First-principles data

The (10-10) surface of TaNbC2 [R-3m] (3.6 Å film) was studied in PET-MAD-S 1.6 (machine-learned potential), where its surface formation energy equals 3.02 J m-2.
Within r2SCAN, the (010) surface of Th2SiGe [Pmc21] (5.9 Å film) is found to have a surface formation energy of 1.45 J m-2.
Within PBEsol+D3(BJ), a freestanding sheet of 2H-SnS2 [P-3m1] (layer count 2) is found to have a conduction-band effective mass of 0.37 m0.
Hg2ZnS2Se [P3m1] was studied in PBEsol, where its theoretical E_LUMO − E_HOMO equals 0.000 eV.
Within rev-vdW-DF2, the (11-20) surface of Al3InAsSb3 [R3m] (13.0 Å film) is found to have an E_vac − E_VBM of 4.80 eV.
Within PW91+SOC, S substituting for Br in Ti2PBr [P-6m2] (25% S) (remark: doubtful: the average over energy may be far from the value at the Fermi level itself, and can even change the other way) is found to have a DOS within ~0.4 eV of E_F of 0.478 states/eV per atom.
Within LDA (VWN), spinel Cr2CdSe4 is found to have a magnetic moment per atom of 0.85 μB/atom. In experiments on it, the saturation moment per atom is 0.849 μB (spinel, single crystal, 4.2 K, flux grown).
Within PET-OMat-S (machine-learned potential), a (100)-oriented surface of Ag2BrI [C2/m] (thickness t = 12.8 Å) (remark: doubtful: the cells may differ in a second way, such as a distortion that only some of them made, so their differences needn't come from the stated change) is found to have a surface formation energy of 0.00 J m-2.
In substituting for Si (next to 4 Ni) in Ni2CoSi6 [P-3m1] (dopant: In, 16.7%) was studied in PBE, where its cell parameter a equals 3.855 Å, its cell length c equals 10.04 Å, its average nearest-neighbor distance at the 4-coordinate dopant site equals 2.590 Å and its change in average atomic volume equals 9.493 %.
Within MACE-MPA-0 (machine-learned potential), a (100)-oriented surface of La2Si3N4O3 [P-421m] (thickness t = 11.7 Å) is found to have a surface formation energy of 2.03 J m-2.
A (11-20)-oriented surface of Sn2GeSeTe2 [P3m1] (thickness t = 8.7 Å) was studied in PBE, where its theoretical direct gap E_g,dir equals 0.801 eV.
Within SCAN, TiAl2 [Fm-3m] is found to have a theoretical band gap of 0.00 eV.
Within r2SCAN, a (100)-oriented surface of NiZrGe2 [Pmn21] (thickness t = 5.9 Å) is found to have a DOS within ~0.2 eV of E_F of 0.522 states/eV per atom.
Within HSE06@PBE, a (11-20)-oriented surface of YNaO2 [R-3m] (thickness t = 5.1 Å) is found to have a theoretical direct gap E_g,dir of 3.334 eV.
Within MACE-MPA-0+D3(BJ) (machine-learned potential), NbTaNa2O6 [P4/m] is found to have a volume of 12.1 Å3/atom.
Within LDA, Sc2SbAsSe4Te2 [Pm] is found to have a hole effective mass m_h* harmonically averaged over directions of 0.178 m0 and a mixing enthalpy with respect to R3m ScSbSe2Te and R3m ScAsSe2Te of 3.216 meV/atom.
Within r2SCAN, a neutral Sb-on-Te antisite (site 2 of 5) in Ge2Sb2Te5 [Cm] (36-atom cell) (remark: doubtful) is found to have a net μ_spin per cell of 0.999 μB.
AlGa4AsPSb3 [P1] was studied in r2SCAN, where its hole effective mass m_h* harmonically averaged over directions equals 0.128 m0 and its mixing enthalpy with respect to Cm Ga4AlAs2Sb3 and Cm Ga4AlP2Sb3 equals -0.236 meV/atom.
A (001)-oriented surface of AlN [Fm-3m] (thickness t = 18.2 Å) was studied in PBEsol, where its E_vac − E_VBM equals 4.80 eV. In experiments on AlN (P63mc), the ionisation energy is 9.5 eV (air-exposed epitaxial film, unchanged after sputter and anneal, synchrotron ARUPS).
A (100)-oriented surface of AgAu2Zr5Hf [Fmm2] (thickness t = 4.6 Å) was studied in r2SCAN, where its surface formation energy equals 1.77 J m-2.
A neutral As vacancy in MoWP3As [Cm] (supercell of 36 atoms) was studied in PBE, where its mean outward NN displacement Δr around the defect equals -0.046 Å and its max. displacement of host atoms equals 0.197 Å.
Neutral interstitial As in Ag3As [P63/mmc] (Ag-rich environment, 24 atoms per supercell) was studied in PET-OMAD-S (machine-learned potential), where its formation enthalpy equals 1.52 eV.
Mn substituting for Ni in Al4ZnNi [I422] (substitution level 1/4) was studied in PBEsol, where its cell parameter a equals 6.071 Å, its cell length c equals 4.765 Å, its average nearest-neighbor distance at the 10-coordinate dopant site equals 2.534 Å and its change in average atomic volume equals 0.308 %.
A neutral Ag vacancy in AgLi3 [Fm-3m] (Li-rich environment, 32 atoms per supercell) was studied in LAK (remark: doubtful: it includes the strain energy of another functional's geometry), where its formation enthalpy equals 0.45 eV.